(111) vacancy-ordered double perovskite cesium hafnium bromide surface [Fm-3m], 12.4 Å thick layer / HSE12s / computed band gap 4.67 eV